First-principles data

| Compound | System | Theory | Remark | ZPE correction to the reaction energy toward the non-interacting products [eV] |
|---|---|---|---|---|
| Si(111) with one F on each top Si atom | etch step (*Si)2SiF2 → the surface without it + SiF2(g) (SiF2 leaving; once the site has reacted with 1 F2), 1.15 nm² surface cell | r2SCAN+rVV10 | an adsorbed atom starts beneath the surface; other bonds change too | -0.12 |